Simulation summary

ordered Hf$_{0.5}$Zr$_{0.5}$O$_{2}$ (#7), pair made of yttrium on the zirconium site and an oxygen monovacancy, 1Hf+2Zr-coordinated O site (mean 2.11 Å), net spin polarization 0 μB in the +1 charge state and 1 μB in the 0 charge state by r2SCAN (remark: the host also self-traps holes; such barriers missed their lab check, and real ones can be far lower) -> classical capture barrier from the configuration-coordinate curves (hole capture at charge 0) 1.08 eV, Marcus capture barrier (hole capture at charge 0) 0.87 eV
wurtzite AlN (#186), rhenium on the aluminum site, total magnetic moment 2 μB for q = +2 and 1 μB for q = +1 by DD-r2SCAN (remark: such barriers missed their lab check, and real ones can be far lower) -> classical capture barrier from the configuration-coordinate curves (hole capture at charge +1) 1.76 eV, Marcus capture barrier (hole capture at charge +1) 1.40 eV
zircon-type ZrSiO$_{4}$, zirconium monovacancy, total magnetic moment 1 μB for q = -3 and 0 μB for q = -4 by DD-r2SCAN (remark: one charge is never the lowest (negative U); the carrier changes its orbital on the way; from an extrapolated curve; such barriers missed their lab check, and real ones can be far lower) -> classical capture barrier from the configuration-coordinate curves (hole capture at charge -4) 0.23 eV
monoclinic Ga$_{2}$O$_{3}$, palladium on the gallium site, at the Ga site with 6 O neighbors (average distance 2.00 Å), spin moment 0 μB in the +1 charge state and 1 μB in the 0 charge state by r2SCAN (remark: from an extrapolated curve; such barriers missed their lab check, and real ones can be far lower) -> classical capture barrier from the configuration-coordinate curves (electron capture at charge +1) 0.01 eV
monoclinic ZrO$_{2}$, copper on the zirconium site, total magnetic moment 0 μB for q = -1 and 1 μB for q = -2 by r2SCAN (remark: the spin is unsure; the host also self-traps holes; such barriers missed their lab check, and real ones can be far lower) -> classical capture barrier from the configuration-coordinate curves (hole capture at charge -2) 0.04 eV, Marcus capture barrier (hole capture at charge -2) 0.03 eV
wurtzite ZnO, pair made of copper on the zinc site and an oxygen monovacancy, total magnetic moment 1 μB for q = 0 and 0 μB for q = -1 by DD-r2SCAN (remark: one charge is never the lowest (negative U); the carrier changes its orbital on the way; from an extrapolated curve; such barriers missed their lab check, and real ones can be far lower) -> classical capture barrier from the configuration-coordinate curves (hole capture at charge -1) 0.51 eV
monoclinic HfO2 (P21/c), vacancy of Hf next to a vacancy of O, on the O site with 3 Hf neighbours at a mean 2.08 Å, net spin 0 μB at charge 0 and 1 μB at charge -1, in a metastable form at charge 0 by HISS (remark: a lower electronic state was found; one charge is never the lowest (negative U); the carrier changes its orbital on the way; one vibration describes it poorly; from an extrapolated curve; such barriers missed their lab check, and real ones can be far lower) -> classical capture barrier from the configuration-coordinate curves (electron capture at charge 0) 0.03 eV
cubic CaF$_{2}$, yttrium on the calcium site, net spin moment: 1 μB for charge 0, 0 μB for charge -1, metastable defect configuration for charge 0 by HISS (remark: one charge is never the lowest (negative U); such barriers missed their lab check, and real ones can be far lower) -> classical capture barrier from the configuration-coordinate curves (electron capture at charge 0) 0.01 eV, Marcus capture barrier (electron capture at charge 0) 0.01 eV
rutile TiO2 (P42/mnm), vacancy of Ti, net spin 0 μB at charge -2 and 1 μB at charge -3, in a metastable form at charge -3 by DD-r2SCAN (remark: one charge is never the lowest (negative U); the carrier moves to other atoms on the way, and a lower barrier may exist; depends on the cell's size; such barriers missed their lab check, and real ones can be far lower) -> classical capture barrier from the configuration-coordinate curves (electron capture at charge -2) 0.00 eV, Marcus capture barrier (electron capture at charge -2) 0.01 eV
α-quartz GeO$_{2}$, boron on the germanium site, net spin moment: 2 μB for charge +1, 1 μB for charge 0, metastable defect configuration for charge +1 by r2SCAN (remark: the same atoms are lower as another defect; one charge would lose its carrier to a band; depends on the cell's size; from an extrapolated curve; such barriers missed their lab check, and real ones can be far lower) -> classical capture barrier from the configuration-coordinate curves (hole capture at charge 0) 0.16 eV, Marcus capture barrier (hole capture at charge 0) 0.16 eV
hafnon (HfSiO$_{4}$), titanium on the hafnium site, total magnetic moment 1 μB for q = -1 and 2 μB for q = -2 by DD-r2SCAN (remark: the carrier changes its orbital on the way; from an extrapolated curve; such barriers missed their lab check, and real ones can be far lower) -> classical capture barrier from the configuration-coordinate curves (electron capture at charge -1) 0.02 eV
rhombohedral LaAlO$_{3}$, tin on the aluminum site, total magnetic moment 1 μB for q = 0 and 0 μB for q = -1 by DD-r2SCAN (remark: one charge is never the lowest (negative U); from an extrapolated curve; such barriers missed their lab check, and real ones can be far lower) -> classical capture barrier from the configuration-coordinate curves (electron capture at charge 0) 0.05 eV, Marcus capture barrier (electron capture at charge 0) 0.05 eV
c-BN, nitrogen-on-boron antisite, total magnetic moment 1 μB for q = +1 and 0 μB for q = 0 by HSE06 (remark: from an extrapolated curve; such barriers missed their lab check, and real ones can be far lower) -> classical capture barrier from the configuration-coordinate curves (electron capture at charge +1) 1.71 eV, classical capture barrier from the configuration-coordinate curves (hole capture at charge 0) 0.92 eV
rutile SnO$_{2}$, mercury on the tin site, total magnetic moment 1 μB for q = -1 and 0 μB for q = -2 by HISS (remark: from an extrapolated curve; such barriers missed their lab check, and real ones can be far lower) -> classical capture barrier from the configuration-coordinate curves (hole capture at charge -2) 1.11 eV
α-Al$_{2}$O$_{3}$, molybdenum on the aluminum site, total magnetic moment 2 μB for q = +1 and 3 μB for q = 0 by HSE06 (remark: such barriers missed their lab check, and real ones can be far lower) -> classical capture barrier from the configuration-coordinate curves (hole capture at charge 0) 1.35 eV, Marcus capture barrier (hole capture at charge 0) 1.25 eV
4H-SiC (P63mc), vacancy of C next to interstitial H, on the hexagonal site of C, net spin 0 μB at charge +3 and 1 μB at charge +2, in a metastable form at charge +3 by HSE06 (remark: one charge is never the lowest (negative U); the carrier changes its orbital on the way; one vibration describes it poorly; such barriers missed their lab check, and real ones can be far lower) -> classical capture barrier from the configuration-coordinate curves (hole capture at charge +2) 0.04 eV, Marcus capture barrier (hole capture at charge +2) 0.01 eV
ZB InP, palladium on the indium site, total magnetic moment 2 μB for q = -1 and 1 μB for q = -2 by DD-r2SCAN (remark: the spin is unsure; from an extrapolated curve; such barriers missed their lab check, and real ones can be far lower) -> classical capture barrier from the configuration-coordinate curves (electron capture at charge -1) 0.00 eV, classical capture barrier from the configuration-coordinate curves (hole capture at charge -2) 1.86 eV
beta-Si3N4 (P63/m), Tc on Si's site, net spin 0 μB at charge -3 and 1 μB at charge -4, in a metastable form at charge -4 by HISS (remark: one charge is never the lowest (negative U); an unsure charge correction; such barriers missed their lab check, and real ones can be far lower) -> classical capture barrier from the configuration-coordinate curves (electron capture at charge -3) 0.18 eV, Marcus capture barrier (electron capture at charge -3) 0.17 eV
wurtzite BeO (#186), hydrogen interstitial, total magnetic moment 1 μB for q = 0 and 0 μB for q = -1 by HISS (remark: one charge is never the lowest (negative U); such barriers missed their lab check, and real ones can be far lower) -> classical capture barrier from the configuration-coordinate curves (electron capture at charge 0) 0.95 eV, Marcus capture barrier (electron capture at charge 0) 0.69 eV, classical capture barrier from the configuration-coordinate curves (hole capture at charge -1) 1.12 eV, Marcus capture barrier (hole capture at charge -1) 0.69 eV
diamond cubic Si (#227), pair made of gallium on a lattice site and zinc on a lattice site, total magnetic moment 1 μB for q = 0 and 0 μB for q = -1 by HISS (remark: the carrier changes its orbital on the way; such barriers missed their lab check, and real ones can be far lower) -> classical capture barrier from the configuration-coordinate curves (electron capture at charge 0) 1.17 eV, Marcus capture barrier (electron capture at charge 0) 1.64 eV, Marcus capture barrier (hole capture at charge -1) 0.06 eV
zinc-blende GaAs (F-43m), Te on As's site next to a vacancy of As, net spin 0 μB at charge +2 and 1 μB at charge +1 by DD-r2SCAN (remark: one charge is never the lowest (negative U); one vibration describes it poorly; from an extrapolated curve; such barriers missed their lab check, and real ones can be far lower) -> classical capture barrier from the configuration-coordinate curves (electron capture at charge +2) 0.08 eV
A-type La$_{2}$O$_{3}$, carbon on the lanthanum site, net spin moment: 1 μB for charge -2, 2 μB for charge -3, metastable defect configuration for charge -2 by r2SCAN (remark: one charge is never the lowest (negative U); the same atoms are lower as another defect; the carrier changes its orbital on the way; such barriers missed their lab check, and real ones can be far lower) -> classical capture barrier from the configuration-coordinate curves (electron capture at charge -2) 0.10 eV, Marcus capture barrier (electron capture at charge -2) 0.02 eV
zinc-blende GaP (F-43m), Ag on Ga's site, net spin 1 μB at charge -1 and 0 μB at charge -2 by r2SCAN (remark: such barriers missed their lab check, and real ones can be far lower) -> classical capture barrier from the configuration-coordinate curves (electron capture at charge -1) 2.36 eV, Marcus capture barrier (hole capture at charge -2) 0.78 eV
monoclinic InGaZnO$_{4}$ (#10), pair made of an indium monovacancy and a hydrogen interstitial, cation-ordered structure, In site coordinated by 6 O, average distance 2.19 Å, total magnetic moment 1 μB for q = -1 and 0 μB for q = -2 by r2SCAN (remark: such barriers missed their lab check, and real ones can be far lower) -> classical capture barrier from the configuration-coordinate curves (electron capture at charge -1) 0.18 eV
wurtzite GaN (P63mc), S on N's site next to a vacancy of N, net spin 1 μB at charge +1 and 0 μB at charge 0 by DD-r2SCAN (remark: such barriers missed their lab check, and real ones can be far lower) -> classical capture barrier from the configuration-coordinate curves (electron capture at charge +1) 0.01 eV, Marcus capture barrier (electron capture at charge +1) 0.01 eV, classical capture barrier from the configuration-coordinate curves (hole capture at charge 0) 2.10 eV, Marcus capture barrier (hole capture at charge 0) 1.42 eV
cuprite Cu$_{2}$O, magnesium on the copper site, net spin moment: 1 μB for charge 0, 0 μB for charge -1, metastable defect configuration for charge 0 by r2SCAN (remark: one charge would lose its carrier to a band; from an extrapolated curve; such barriers missed their lab check, and real ones can be far lower) -> classical capture barrier from the configuration-coordinate curves (hole capture at charge -1) 1.78 eV
cubic In$_{2}$O$_{3}$, pair made of tin on the indium site and an indium monovacancy, In sites: CN = 6 to O, d$_{avg}$ = 2.18 Å, and CN = 6 to O, d$_{avg}$ = 2.19 Å, M = 1 μB (q = +1), 0 μB (q = 0) by DD-r2SCAN (remark: one charge is never the lowest (negative U); such barriers missed their lab check, and real ones can be far lower) -> classical capture barrier from the configuration-coordinate curves (electron capture at charge +1) 0.02 eV, Marcus capture barrier (electron capture at charge +1) 0.02 eV
cubic ZnS, scandium on the zinc site, total magnetic moment 0 μB for q = +1 and 1 μB for q = 0 by r2SCAN (remark: such barriers missed their lab check, and real ones can be far lower) -> classical capture barrier from the configuration-coordinate curves (electron capture at charge +1) 0.03 eV, Marcus capture barrier (electron capture at charge +1) 0.03 eV
alpha-quartz SiO2 (P3221), F on O's site next to interstitial H, net spin 1 μB at charge +1 and 0 μB at charge 0 by HISS (remark: one charge is never the lowest (negative U); one vibration describes it poorly; such barriers missed their lab check, and real ones can be far lower) -> classical capture barrier from the configuration-coordinate curves (electron capture at charge +1) 2.37 eV
bixbyite Y$_{2}$O$_{3}$, copper on the yttrium site, at the Y site with 6 O neighbors (average distance 2.28 Å), spin moment 2 μB in the +2 charge state and 1 μB in the +1 charge state by HSE06 (remark: the same atoms are lower as another defect; the host also self-traps holes; such barriers missed their lab check, and real ones can be far lower) -> classical capture barrier from the configuration-coordinate curves (hole capture at charge +1) 0.12 eV
tungstenite (WS$_{2}$) (#194), sulfur monovacancy, total magnetic moment 0 μB for q = 0 and 1 μB for q = -1 by HISS (remark: from an extrapolated curve; such barriers missed their lab check, and real ones can be far lower) -> classical capture barrier from the configuration-coordinate curves (electron capture at charge 0) 0.59 eV
rock-salt MgO, rhenium on the magnesium site, total magnetic moment 1 μB for q = 0 and 0 μB for q = -1 by HSE06 (remark: the carrier changes its orbital on the way; such barriers missed their lab check, and real ones can be far lower) -> classical capture barrier from the configuration-coordinate curves (electron capture at charge 0) 0.01 eV, Marcus capture barrier (electron capture at charge 0) 0.01 eV